{"compound": "Ag₃Pd₁₃", "space_group": "Amm2, No. 38", "system": "V_Pd⁰ (site 3 of 7), 32-atom supercell, Pd-rich conditions", "method": "r2SCAN", "energy of formation [eV]": 1.32}
{"compound": "YAgPd6O8", "space_group": "Pm-3", "system": "neutral O interstitial, 32-atom cell, from the pure elements", "method": "HSE06", "remark": "doubtful: it includes the strain energy of another functional's geometry", "energy of formation [eV]": 4.25}
{"compound": "As₄GaIn₇P₄", "space_group": "Pmm2, No. 25", "system": "In_P⁰ (next to 1 Ga and 3 In), 32-atom supercell, referenced to the pure elements", "method": "LDA", "remark": "doubtful: it includes the strain energy of another functional's geometry", "energy of formation [eV]": 1.73}
{"compound": "Ag2CuAl2", "space_group": "R-3m", "system": "neutral Cu interstitial, 35-atom cell, from the pure elements", "method": "PET-MAD-S 1.6 (machine-learned potential)", "remark": "doubtful: the cells may differ in a second way, such as a distortion that only some of them made, so their differences needn't come from the stated change", "energy of formation [eV]": 0.69}
{"compound": "Nb3V4Sn2", "space_group": "P-3m1", "system": "neutral Sn-on-Nb antisite (next to 6 Sn and 8 V), 36-atom cell, from the pure elements", "method": "HSE06", "remark": "doubtful: it includes the strain energy of another functional's geometry", "energy of formation [eV]": 0.04}
{"compound": "As₂GaIn₅P₄", "space_group": "P3m1, No. 156", "system": "As_In⁰ (site 5 of 5), 36-atom supercell, referenced to the pure elements", "method": "PBEsol", "energy of formation [eV]": 1.70}
{"compound": "BaCu", "space_group": "R3̄m, No. 166", "system": "V_Cu⁰, 28-atom supercell, Ba-rich conditions", "method": "MACE-MPA-0 (machine-learned potential)", "energy of formation [eV]": 0.29}
{"compound": "Li2CaAg2As2", "space_group": "R-3m", "system": "neutral Ag vacancy, 28-atom cell, from the pure elements", "method": "MS-B86bl", "remark": "doubtful: it includes the strain energy of another functional's geometry", "energy of formation [eV]": 0.33}
{"compound": "ordered Hf₀.₈₇₅Ti₀.₁₂₅C", "space_group": "C2/m, No. 12", "system": "Ti_Hf⁰ (site 1 of 4), 32-atom supercell, referenced to the pure elements", "method": "LDA", "remark": "doubtful: it includes the strain energy of another functional's geometry", "energy of formation [eV]": 0.77}
{"compound": "Se₁₀Sn₃Ta₂", "space_group": "P3̄m1, No. 164", "system": "Ta_Sn⁰ (site 2 of 2), 45-atom supercell, referenced to the pure elements", "method": "MS-B86bl", "remark": "doubtful: it includes the strain energy of another functional's geometry", "energy of formation [eV]": -1.07}
{"compound": "AuPt₁₂Sb₃", "space_group": "P4/mmm, No. 123", "system": "Sbᵢ⁰, 32-atom supercell, referenced to the pure elements", "method": "LDA", "remark": "doubtful: it includes the strain energy of another functional's geometry", "energy of formation [eV]": 6.24}
{"compound": "Cs3Na3As2", "space_group": "R-3m", "system": "neutral Li interstitial, 32-atom cell, from the pure elements", "method": "HSE06", "remark": "doubtful: it includes the strain energy of another functional's geometry", "energy of formation [eV]": 0.23}
{"compound": "Cs₃F₆Rh", "space_group": "R3̄, No. 148", "system": "Rhᵢ⁰, 30-atom supercell, referenced to the pure elements", "method": "PBEsol", "energy of formation [eV]": 5.05}
{"compound": "As₂La₆P₃Se", "space_group": "P1̄, No. 2", "system": "As_P⁰ (site 2 of 2), 36-atom supercell, referenced to the pure elements", "method": "r2SCAN", "energy of formation [eV]": 0.00}
{"compound": "Ni₂PdSc", "space_group": "P4/mmm, No. 123", "system": "V_Pd⁰, 32-atom supercell, referenced to the pure elements", "method": "PBEsol", "energy of formation [eV]": 2.30}
{"compound": "rhombohedral Po", "system": "Arᵢ⁰, 32-atom supercell, referenced to the pure elements", "method": "PET-MAD-S 1.6 (machine-learned potential)", "energy of formation [eV]": 2.99}
{"compound": "As₂CaCu₆", "space_group": "P4/mmm, No. 123", "system": "Cu_As⁰, 36-atom supercell, referenced to the pure elements", "method": "HSE06", "remark": "doubtful: it includes the strain energy of another functional's geometry", "energy of formation [eV]": 0.74}
{"compound": "AlInPSb", "space_group": "Pmm2, No. 25", "system": "Sb_P⁰ (site 2 of 3), 24-atom supercell, referenced to the pure elements", "method": "AM05", "remark": "doubtful: it includes the strain energy of another functional's geometry", "energy of formation [eV]": 0.65}
{"compound": "ordered Ga₀.₈Al₀.₂Sb", "space_group": "I4̄, No. 82", "system": "V_Sb⁰ (next to 4 Ga), 30-atom supercell, referenced to the pure elements", "method": "HSE06", "remark": "doubtful: it includes the strain energy of another functional's geometry", "energy of formation [eV]": 3.77}
{"compound": "La₅Pb₃Sb", "space_group": "P6₃/mcm, No. 193", "system": "V_La⁰ (7-fold site), 36-atom supercell, referenced to the pure elements", "method": "PBEsol", "energy of formation [eV]": 2.65}
{"compound": "CaNi₄Sn₂Sr", "space_group": "P6̄m2, No. 187", "system": "V_Ca⁰, 32-atom supercell, referenced to the pure elements", "method": "rev-vdW-DF2", "remark": "doubtful: it includes the strain energy of another functional's geometry", "energy of formation [eV]": 3.29}
{"compound": "ordered Sc₀.₈₇₅Al₀.₁₂₅N", "space_group": "P2/m, No. 10", "system": "V_Sc⁰ (site 3 of 5), 32-atom supercell, referenced to the pure elements", "method": "BEEF-vdW", "remark": "doubtful: it includes the strain energy of another functional's geometry", "energy of formation [eV]": 9.15}
{"compound": "Ba4PtO6", "space_group": "R-3c", "system": "neutral Ba interstitial, 44-atom cell, from the pure elements", "method": "MACE-MPA-0 (machine-learned potential)", "energy of formation [eV]": 2.55}
{"compound": "CdHg₆MgSe₈", "space_group": "Amm2, No. 38", "system": "Cd_Hg⁰ (site 3 of 3), 32-atom supercell, referenced to the pure elements", "method": "PBEsol", "energy of formation [eV]": -0.71}
{"compound": "MoS₈Ti₂W", "space_group": "Pmm2, No. 25", "system": "V_S⁰ (next to 2 Mo and 1 Ti), 24-atom supercell, referenced to the pure elements", "method": "rVV10", "energy of formation [eV]": 2.23}
{"compound": "SrZn2F6", "space_group": "P-31m", "system": "neutral Zn vacancy, 27-atom cell, from the pure elements", "method": "r2SCAN+D4", "energy of formation [eV]": 8.81}
{"compound": "PtSe", "space_group": "P4₂/m, No. 84", "system": "Neᵢ⁰, 32-atom supercell, Se-rich conditions", "method": "r2SCAN", "energy of formation [eV]": 2.87}
{"compound": "Si₆Ta₅Ti₅", "space_group": "Amm2, No. 38", "system": "V_Ti⁰ (8-fold site), 32-atom supercell, referenced to the pure elements", "method": "HSE06", "remark": "doubtful: it includes the strain energy of another functional's geometry", "energy of formation [eV]": 2.86}
{"compound": "MoS₄Se₂Te₂W₃", "space_group": "P3m1, No. 156", "system": "Se_S⁰ (site 3 of 4), 48-atom supercell, referenced to the pure elements", "method": "HSE06+D3(BJ)", "remark": "doubtful: it includes the strain energy of another functional's geometry", "energy of formation [eV]": 0.33}
{"compound": "Zr6CO", "space_group": "R32", "system": "neutral Zr vacancy (next to 2 C), 32-atom cell, from the pure elements", "method": "r2SCAN", "energy of formation [eV]": 4.07}
{"compound": "Cu₆NbTe₈W", "space_group": "P4̄m2, No. 115", "system": "Cu_Te⁰ (next to 3 Cu and 1 W), 32-atom supercell, referenced to the pure elements", "method": "HSE06", "remark": "doubtful: it includes the strain energy of another functional's geometry", "energy of formation [eV]": 2.65}
{"compound": "Ca₃La₅Se₈", "space_group": "R3̄m, No. 166", "system": "V_La⁰ (site 3 of 3), 32-atom supercell, referenced to the pure elements", "method": "PBEsol", "energy of formation [eV]": 2.07}